At the r2SCAN+rVV10 level, a (0001)-oriented surface of Bi₂Ge₃Se₆ (#166) shows a surface formation energy of 0.1 J/m^2.
At the r2SCAN+U+rVV10 level, a (10-12)-oriented surface of Ti₂SnO₆ (#162) shows a surface formation energy of 1.3 J/m^2.
According to r2SCAN+U, PbTi₂O₆ (#12) has a modulus of rigidity of 66 GPa and an E of 173 GPa.
According to r²SCAN, the (010) surface of TaMoO4 (Cmmm) has a surface formation energy of 0.9 J/m^2.